Calculated properties

BaMg$_5$P$_4$ [P$\bar{3}$m1]
functional: r2SCAN
density: 2.864 g/cm³
mean distance to the nearest neighbour: 2.673 Å
lattice constant a: 4.255 Å
lattice constant c: 14.15 Å
mean distance from the Ba site to its 6 nearest neighbours: 3.264 Å

CsRb$_2$KH$_4$ [P4/mmm], -3% isotropic strain within the (001) plane
functional: PET-OMat-S (machine-learned potential)
remark: without LO-TO splitting
highest zone-center phonon: 680 cm-1